[harmonic transition-state theory on RPBE//rev-vdW-DF2] H-transfer step from adsorbed CH3OH to the Mo(110) surface, CH3OH* → CH3O* + H*: log10(kf/s⁻¹) at 200 °C = 9.8, log10(kf/s⁻¹) at 300 °C = 10.3, log10(kf/s⁻¹) at 400 °C = 10.6, log10 kb (s⁻¹ per site, unit coverages) at 300 °C = -1.0, log10 of the reactive sticking coefficient at 300 °C = -3.7
[harmonic transition-state theory on rev-vdW-DF2] reaction Ru(CH2CHCH2)(cod)* → Ru(cod)* + CH2CHCH2* on Ru(0001), cod: 1,5-cyclooctadiene (remark: this method missed its lab check on barriers; the saddle has no imaginary mode on a rigid slab): log10(kf/s⁻¹) at 200 °C = 11.2, log10(kf/s⁻¹) at 300 °C = 11.7, log10(kf/s⁻¹) at 400 °C = 12.0, log10 kb (s⁻¹ per site, unit coverages) at 300 °C = 9.0
[harmonic transition-state theory on r2SCAN+rVV10//rev-vdW-DF2] H-transfer step from adsorbed CH2F2 to the Rh(111) surface, CH2F2* → CHF2* + H* (remark: the same calculation in rev-vdW-DF2 missed its lab check on barriers; the slab's lower magnetic state isn't used): log10(kf/s⁻¹) at 200 °C = 6.9, log10(kf/s⁻¹) at 300 °C = 7.8, log10(kf/s⁻¹) at 400 °C = 8.4, log10 kb (s⁻¹ per site, unit coverages) at 300 °C = 4.3, log10 of the reactive sticking coefficient at 300 °C = -4.3
[harmonic transition-state theory on RPBE//rev-vdW-DF2] loss of one H atom from adsorbed CH3OH to the Ir(111) surface, leaving CH2OH* and H*, at a fluorine precoverage of 13.6 atoms per nm², 1.03 nm² of surface per periodic cell: log10(kf/s⁻¹) at 200 °C = 3.1, log10(kf/s⁻¹) at 300 °C = 4.7, log10(kf/s⁻¹) at 400 °C = 5.9, log10 kb (s⁻¹ per site, unit coverages) at 300 °C = 8.2
[harmonic transition-state theory on RPBE//rev-vdW-DF2] fragmentation of surface-bound SiClOCH(CH3)2 into surface-bound CH3CH(CH3)O and SiCl on the Si-terminated (021) plane of C49-type TiSi2 (a shortest, b longest): log10(kf/s⁻¹) at 200 °C = 6.0, log10(kf/s⁻¹) at 300 °C = 7.1, log10(kf/s⁻¹) at 400 °C = 7.9, log10 kb (s⁻¹ per site, unit coverages) at 300 °C = 3.5
[harmonic transition-state theory on rev-vdW-DF2] transfer of one hydrogen atom from adsorbed Mo(NH2)F5 to the Mo/N-terminated β-Mo2N(001) surface to leave adsorbed Mo(NH)F5 (remark: this method missed its lab check on barriers): log10(kf/s⁻¹) at 200 °C = 2.0, log10(kf/s⁻¹) at 300 °C = 3.9, log10(kf/s⁻¹) at 400 °C = 5.3, log10 kb (s⁻¹ per site, unit coverages) at 300 °C = 1.6
[harmonic transition-state theory on r2SCAN+rVV10//rev-vdW-DF2] dissociation of adsorbed CH3CH(CH2)NC(CH2)N into adsorbed CH3C(CH2)NC(CH2)N and H on the Ni/Si-terminated NiSi(111) surface (remark: the same calculation in rev-vdW-DF2 missed its lab check on barriers; a much lower path may exist): log10(kf/s⁻¹) at 200 °C = -0.1, log10(kf/s⁻¹) at 300 °C = 2.3, log10(kf/s⁻¹) at 400 °C = 4.0, log10 kb (s⁻¹ per site, unit coverages) at 300 °C = 0.3
[harmonic transition-state theory on rev-vdW-DF2] Ir(CH2CHCH2)(CO)3* → Ir(CO)3* + CH2CHCH2* over the Si-terminated (011) facet of IrSi (b < a < c) (remark: this method missed its lab check on barriers): log10(kf/s⁻¹) at 200 °C = 10.6, log10(kf/s⁻¹) at 300 °C = 11.1, log10(kf/s⁻¹) at 400 °C = 11.5, log10 kb (s⁻¹ per site, unit coverages) at 300 °C = 1.6, log10 of the reactive sticking coefficient at 300 °C = 0.0
[harmonic transition-state theory on optB88-vdW//rev-vdW-DF2] H transfer from NH3* to hfac* to form Hhfac* and NH2* on the Cu(111) surface, Hhfac: hexafluoroacetylacetone (enol), hfac: hexafluoroacetylacetonate (remark: the same calculation in rev-vdW-DF2 missed its lab check on barriers; a lower minimum lies just before the saddle): log10 of the forward rate constant in s⁻¹ at 200 °C, per site at unit coverages = 3.7, log10 of the forward rate constant in s⁻¹ at 300 °C, per site at unit coverages = 5.1, log10 of the forward rate constant in s⁻¹ at 400 °C, per site at unit coverages = 6.0
[harmonic transition-state theory on optB88-vdW//rev-vdW-DF2] H elimination from adsorbed cyclo[CH(SiH2)CHCHCHCH] to adsorbed cyclo[CH(SiH)CHCHCHCH] plus adsorbed H on the Si-terminated CoSi2(111) surface (remark: the same calculation in rev-vdW-DF2 missed its lab check on barriers): log10(kf/s⁻¹) at 200 °C = 12.8, log10(kf/s⁻¹) at 300 °C = 13.0, log10(kf/s⁻¹) at 400 °C = 13.1, log10 kb (s⁻¹ per site, unit coverages) at 300 °C = 7.8
[harmonic transition-state theory on rev-vdW-DF2] CH3N(ads) → CH3(ads) + N(ads) on Si-terminated NiSi2(111) (remark: this method missed its lab check on barriers): log10(kf/s⁻¹) at 200 °C = -7.2, log10(kf/s⁻¹) at 300 °C = -3.4, log10(kf/s⁻¹) at 400 °C = -0.8, log10 kb (s⁻¹ per site, unit coverages) at 300 °C = -5.7
[harmonic transition-state theory on RPBE//rev-vdW-DF2] reaction SiF* → F* + Si* on Mo/Si-terminated tetragonal MoSi2(110): log10(kf/s⁻¹) at 200 °C = 3.4, log10(kf/s⁻¹) at 300 °C = 5.0, log10(kf/s⁻¹) at 400 °C = 6.1, log10 kb (s⁻¹ per site, unit coverages) at 300 °C = 7.2
[harmonic transition-state theory on r2SCAN+rVV10//rev-vdW-DF2] reaction cyclo[C(CH3)(SiI)CHCHCHCH]* → (MeCp)* + SiI* on Si-terminated ZrSi2(021) (axes c < a < b) (remark: the same calculation in rev-vdW-DF2 missed its lab check on barriers): log10(kf/s⁻¹) at 200 °C = 10.6, log10(kf/s⁻¹) at 300 °C = 11.2, log10(kf/s⁻¹) at 400 °C = 11.7, log10 kb (s⁻¹ per site, unit coverages) at 300 °C = 2.8
[harmonic transition-state theory on optB88-vdW//rev-vdW-DF2] the reaction CH3NH* → CH3* + NH* on W(110) (remark: the same calculation in rev-vdW-DF2 missed its lab check on barriers): log10(kf/s⁻¹) at 200 °C = 0.4, log10(kf/s⁻¹) at 300 °C = 2.7, log10(kf/s⁻¹) at 400 °C = 4.3, log10 kb (s⁻¹ per site, unit coverages) at 300 °C = -9.6
[harmonic transition-state theory on optB88-vdW//rev-vdW-DF2] Al(CH3)3(ads) → Al(CH3)2(ads) + CH3(ads) on θ-CuAl2(001) (Al termination, acetylacetonate precoverage 2.2 nm⁻²), 1.83 nm² cell, acac: acetylacetonate (remark: the same calculation in rev-vdW-DF2 missed its lab check on clean surfaces' barriers; the layer has a lower arrangement that the search missed; the layer rearranges into a higher form than its reference, and a lower one may exist; the barrier may be too low, as DFT didn't follow the whole path; getting through the layer probably has a higher barrier): log10(kf/s⁻¹) at 200 °C = -2.4, log10(kf/s⁻¹) at 300 °C = -0.3, log10(kf/s⁻¹) at 400 °C = 1.1, log10(reaction probability per collision from the gas) at 300 °C, site blocking by the layer ignored = -11.3
[harmonic transition-state theory on rev-vdW-DF2] H-transfer step from adsorbed CH2OH to the Ni(111) surface, CH2OH* → HCHO* + H* (remark: this method missed its lab check on barriers): log10(kf/s⁻¹) at 200 °C = 8.0, log10(kf/s⁻¹) at 300 °C = 9.0, log10(kf/s⁻¹) at 400 °C = 9.6, log10 kb (s⁻¹ per site, unit coverages) at 300 °C = 4.9
[harmonic transition-state theory on optB88-vdW//rev-vdW-DF2] acac* → CH3CCHC(CH3)O* + O* on Al/Ir-terminated IrAl(110), acac: acetylacetonate (remark: the same calculation in rev-vdW-DF2 missed its lab check on barriers): log10(kf/s⁻¹) at 200 °C = 10.5, log10(kf/s⁻¹) at 300 °C = 10.9, log10(kf/s⁻¹) at 400 °C = 11.2, log10 kb (s⁻¹ per site, unit coverages) at 300 °C = 7.1
[harmonic transition-state theory on rev-vdW-DF2] the reaction CH3CH(CH3)CH3* → CH3C(CH3)CH3* + H* on Al-terminated RuAl(100) (remark: this method missed its lab check on barriers): log10(kf/s⁻¹) at 200 °C = -3.2, log10(kf/s⁻¹) at 300 °C = -0.6, log10(kf/s⁻¹) at 400 °C = 1.3, log10 kb (s⁻¹ per site, unit coverages) at 300 °C = 0.8, log10 of the reactive sticking coefficient at 300 °C = -12.7
[harmonic transition-state theory on r2SCAN+rVV10//rev-vdW-DF2] CHOH(ads) → COH(ads) + H(ads) on Al-terminated Al3Ti(110) (remark: the same calculation in rev-vdW-DF2 missed its lab check on barriers): log10(kf/s⁻¹) at 200 °C = 8.2, log10(kf/s⁻¹) at 300 °C = 9.1, log10(kf/s⁻¹) at 400 °C = 9.7, log10 kb (s⁻¹ per site, unit coverages) at 300 °C = 10.3
[harmonic transition-state theory on rev-vdW-DF2] reaction ScCp2* + AlH3Cl* → ScHCp2* + AlH2Cl* on Al/Sc-terminated Al3Sc(111) (remark: this method missed its lab check on barriers; only an estimate, as no saddle converged): log10 of the forward rate constant in s⁻¹ at 200 °C, per site at unit coverages = 11.1, log10 of the forward rate constant in s⁻¹ at 300 °C, per site at unit coverages = 11.3, log10 of the forward rate constant in s⁻¹ at 400 °C, per site at unit coverages = 11.4, log10 kb (s⁻¹ per site, unit coverages) at 300 °C = 8.2
[harmonic transition-state theory on rev-vdW-DF2] SiClF2(ads) → SiClF(ads) + F(ads) on Si-terminated NbSi2(10-12) (remark: this method missed its lab check on barriers): log10(kf/s⁻¹) at 200 °C = 9.9, log10(kf/s⁻¹) at 300 °C = 10.4, log10(kf/s⁻¹) at 400 °C = 10.7, log10 kb (s⁻¹ per site, unit coverages) at 300 °C = 12.3
[harmonic transition-state theory on rev-vdW-DF2] Al(N(CH3)2)2(Me-amd)* → Al(N(CH3)2)2* + Me-amd* on the Al/Co-terminated CoAl(110) surface, Me-amd: N,N'-dimethylacetamidinate (remark: this method missed its lab check on barriers; the program warned about an electronic state): log10(kf/s⁻¹) at 200 °C = 9.5, log10(kf/s⁻¹) at 300 °C = 10.1, log10(kf/s⁻¹) at 400 °C = 10.4, log10 kb (s⁻¹ per site, unit coverages) at 300 °C = 4.6, log10 of the reactive sticking coefficient at 300 °C = 0.0
[harmonic transition-state theory on r2SCAN+rVV10//rev-vdW-DF2] H-transfer step from adsorbed CH3N(CH3)CHCN(CH3)CH3 to the Co(0001) surface, CH3N(CH3)CHCN(CH3)CH3* → CH3N(CH2)CHCN(CH3)CH3* + H* (remark: the same calculation in rev-vdW-DF2 missed its lab check on barriers): log10(kf/s⁻¹) at 200 °C = 4.1, log10(kf/s⁻¹) at 300 °C = 5.7, log10(kf/s⁻¹) at 400 °C = 6.8, log10 kb (s⁻¹ per site, unit coverages) at 300 °C = 3.3
[harmonic transition-state theory on RPBE//rev-vdW-DF2] the reaction SiF* + H* → HF* + Si* on Si-terminated PtSi(011) (axes b < a < c): log10 of the forward rate constant in s⁻¹ at 200 °C, per site at unit coverages = -7.2, log10 of the forward rate constant in s⁻¹ at 300 °C, per site at unit coverages = -3.7, log10 of the forward rate constant in s⁻¹ at 400 °C, per site at unit coverages = -1.2, log10 kb (s⁻¹ per site, unit coverages) at 300 °C = 10.4
[harmonic transition-state theory on RPBE//rev-vdW-DF2] reaction SiF2I(a) → SiF2(a) + I(a) on δ-Ni2Si(100), Ni termination, b < a < c axis convention (remark: a bond is so stretched that an adsorbate may be little more than its pieces): log10(kf/s⁻¹) at 200 °C = 10.4, log10(kf/s⁻¹) at 300 °C = 10.8, log10(kf/s⁻¹) at 400 °C = 11.1